r2SCAN gives an In atom (bonded to 6 O; 3.97 Å from the defect) at interstitial H (charge -1; as a hydroxyl; nearest metals Ga at 2.2 Å, Ga at 2.3 Å, Ga at 2.3 Å, Ga at 2.6 Å and Ga at 2.7 Å) in amorphous In-Ga-O with In:Ga = 1:5 (remark: not checked against measurements; a learned potential made the glass; metals trap two of the electrons, and in HSE06 such forms are almost never as stable as charge +1; includes a lasting rearrangement of the glass; without the cell's charged background, about 0.2 eV higher per unit of positive charge; with the core hole its sign may differ) an initial-state In 1s binding-energy shift (relative to its element's mean in the defect-free film) of -0.09 eV and an initial-state In 1s binding-energy shift (relative to the same atom without the defect) of 0.01 eV.
PBEsol gives adsorbed atomic N on the (111) surface of Al (space group Fm-3m) (unreconstructed, with the B step (close-packed, with a triangular microfacet), on the vicinal (332) surface with terraces 13.1 Å wide, one N per 8.5 Å of step, with N at the step, bonded to 2 Al of the step's foot, 1 Al of the terrace and 1 Al of the step's edge) a height above the unrelaxed step edge of -1.41 Å, an offset from the unrelaxed step edge towards the lower terrace of 1.46 Å and a shortest N-Al distance of 1.92 Å.
PBEsol ΔSCF on r²SCAN+rVV10 geometries gives an O atom (in C2CoNO3; bonded to C; O-C 1.14 Å) of reacted Co(CO)3(NO) (split into C2CoNO3 (on Ir) and CO (on Ir)) on clean Ir(111) (coverage 0.98 per nm²) (remark: not checked against measurements; other products may be lower; a charge-transfer final state, so the main line may lie higher) a core-level O 1s binding-energy shift (relative to O bonded to C in gaseous Co(CO)3(NO), after adding the adsorbate-free surface's work function) of -2.26 eV.
r²SCAN-D4/SMD//B3LYP-D4 predicts that aqueous-phase Si–O bond scission by HF + H3O⁺ in the SiO2 model cluster Si(OH)3-OSi(OSiH3)3 (3 further explicit waters, etchant at 1 mol/L, its parts already together, associative path) (remark: this method missed its lab check; the change with temperature is unreliable) has a log10 of the Eyring rate per bond in s⁻¹ (80 °C, 1 mol/L of preassociated etchant) of 2.3.
r²SCAN+rVV10 predicts that rock salt Al0.67Sc0.33N with P on 4.17% of the anion sites (stress-free, one quasi-random Al32Sc16P2N46 cell) has an effective coordination number of P of 5.9 and a mean bond length of P of 2.337 Å.
RPBE//rev-vdW-DF2 predicts that the conversion of adsorbed MoCl4 and adsorbed SiCl3 into adsorbed MoCl3 and adsorbed SiCl4 on Si-terminated Mo5Si3(110) (remark: a bond is so stretched that an adsorbate may be little more than its pieces; close to its periodic image, so may depend on the cell's size; the barrier may be far too high, as the path may not begin at the reactant's lowest pose; the path's real top is probably higher; only an estimate, as no saddle converged) has an activation barrier from the separately adsorbed reactants of 2.18 eV.
r2SCAN gives an O atom (bonded to 3 Ga; 3.12 Å from the defect) at interstitial H (charge -1; as H on metal; nearest metals Ga at 1.5 Å, Ga at 2.5 Å, Ga at 2.8 Å, Ga at 3.0 Å and Ga at 3.2 Å) in Ga2O3 in the amorphous state (remark: such values missed their lab check; a learned potential made the glass; usually not the lowest form at this charge; includes a lasting rearrangement of the glass) a quadrupole coupling C_Q of ¹⁷O of 4.81 MHz and a field-gradient asymmetry η of 0.52.
r2SCAN predicts that interstitial Ru in wurtzite GaN (space group P63mc) (charge 0, atom: Ga with 3 N at 1.89 to 2.16 Å and 1 Ru at 2.25 Å, 2.2 Å from the defect) (remark: the ground state's spin is unsure) has a Bader charge of Ga (ground state) of 1.34 e and a change in the Bader charge of Ga (from the perfect crystal) of -0.27 e.
ωB97M-V/C-PCM//B3LYP-D4 predicts that cleavage of Ge–O in Ge(GeH3)2(OH)–OGeH3 by HCl (aq.), native Ge oxide cluster model (3 further explicit waters, etchant at 1 mol/L, its parts already together, associative path) (remark: this method missed its lab check) has a Gibbs energy barrier at 25 °C (largest rise from the reactants or any minimum reached first) of 11.7 kJ/mol and a log10 of the Eyring rate per bond in s⁻¹ (25 °C, 1 mol/L of preassociated etchant) of 10.8.
RPBE on r²SCAN geometries predicts that Os at the Ni position in orthorhombic NiSi (space group Pnma) (remark: not checked against measurements) has a solution energy (against bulk Os and bulk Ni) of 0.34 eV.
LAK + Landauer transport predicts that Zn substituting for Sc at the Σ5 (310)[001] symmetric tilt grain boundary in L12 Al3Sc (0.95 solute atoms per nm²) (remark: the same calculation in r2SCAN missed its lab check on pure metals' clean boundaries; may not be converged) has a specific resistance added to the clean boundary's of -0.020 fΩ m², a specific resistance of 1.79 fΩ m², a mean electron reflection probability of 50.8 % and a Landauer conductance per area of 0.2844 ×10¹⁵ S/m².
ωB97M-V//ωB97X-D3(BJ) gives the homogeneous gas reaction in which MoO2F2 and SiH(CH3)3 swap ligands to yield MoH(O)2F and SiF(CH3)3 a Eckart tunneling factor at the highest transition state (100 °C) of 1, a Eckart tunneling factor at the highest transition state (200 °C) of 1, a Eckart tunneling factor at the highest transition state (300 °C) of 1 and a Eckart tunneling factor at the highest transition state (400 °C) of 1.
HSE06 on r²SCAN geometries predicts that an In atom (with a share of the trapped electrons; neighbours O at 2.15, 2.16 and 2.20 Å; nearest metal In at 2.88 Å; 2.01 Å from the defect) at an O vacancy with one H 2.8 Å away (charge -1; as H on metal; the missing O was bonded to 3 In; the metals nearest to the vacant site are In at 1.9 Å, In at 2.0 Å, In at 2.5 Å, In at 3.1 Å and In at 3.2 Å) in amorphous 4:2:3 indium-gallium-zinc oxide (remark: such values missed their lab check, which had only other elements; a learned potential made the glass; metals trap two of the electrons, and in HSE06 such forms are almost never as stable as charge +1; the sign means little, as η is near 1) has a quadrupole coupling C_Q of ¹¹⁵In of -256 MHz and a field-gradient asymmetry η of 0.90.
r2SCAN predicts that the Na–S complex (Na_{i}–S_{O}) in quartz (O2Si) (space group P3_221) (in its lowest form at each charge) (remark: depends on the cell's size; not checked against measurements) has a pressure coefficient of the transition level's height above the valence band (0/-1) of 6 meV/GPa and a pressure coefficient of the transition level's depth below the conduction band (0/-1) of 87 meV/GPa.
r2SCAN gives an O atom (neighbours Zn at 1.91 Å (which has 4 O), Zn at 1.93 Å (4 O), Zn at 1.96 Å (3 O), Zn at 2.01 Å (4 O); 5.97 Å from the defect) at an O vacancy holding one H (charge 0; as H on metal; the missing O was bonded to 4 Zn; nearest metals Zn at 1.9 Å, Zn at 2.1 Å, Zn at 2.1 Å, Zn at 2.7 Å and Zn at 3.3 Å) in amorphous In-Zn oxide (In:Zn = 1:3) (remark: not checked against measurements; a learned potential made the glass; the structure isn't a minimum in HSE06; it may ionize in a larger cell; this form is never the stable one in HSE06) an isotropic ¹⁷O hyperfine coupling of -31.0 MHz, a principal ¹⁷O hyperfine value (smallest in size) of -24.7 MHz, a principal ¹⁷O hyperfine value (middle in size) of -25.1 MHz and a principal ¹⁷O hyperfine value (largest in size) of -43.1 MHz.
r²SCAN+rVV10 predicts that the band of the Hf-O stretch of O bonded to Hf and Mo (mixed with the antisymmetric Hf-O stretch of O bonded to three Hf and Mo; Mo-O stretch of O bonded to three Hf and Mo; one mode per cell) at the reacting site after the step O-H* + MoO2Cl2 → O-MoO2Cl* + HCl on hydroxylated (-111) face of monoclinic-phase HfO2 with singly coordinated OH at 2.3 nm⁻² and bridging OH at 2.3 nm⁻² (1.3 nm² cell) (remark: such values missed their lab check in r2SCAN+rVV10; the product may have lower forms) has a harmonic wavenumber of 509 cm-1 and a harmonic wavenumber with D in place of H of 511 cm-1.